Within PBEsol+DMFT, NiZr4Si (I422) is found to have a largest lasting moment of a d shell in the paramagnet of 0.052 μB, a largest instantaneous moment of a d shell of 1.048 μB and a mass enhancement of the quasiparticles of 1.039. MoP2 (molybdenum diphosphide) (Cmc2_1) ((100) in-plane biaxial strain of -2%) was studied in PBEsol+DMFT, where its largest lasting moment of a d shell in the paramagnet equals 0.059 μB, its largest instantaneous moment of a d shell equals 1.700 μB and its mass enhancement of the quasiparticles equals 1.077. Within PBEsol+DMFT, CoHfGe (P4/nmm) is found to have a largest lasting moment of a d shell in the paramagnet of 0.243 μB, a largest instantaneous moment of a d shell of 1.416 μB and a mass enhancement of the quasiparticles of 1.283. AgNb2 (I4/mmm) was studied in PBEsol+DMFT, where its largest lasting moment of a d shell in the paramagnet equals 0.095 μB, its largest instantaneous moment of a d shell equals 1.749 μB and its mass enhancement of the quasiparticles equals 1.106.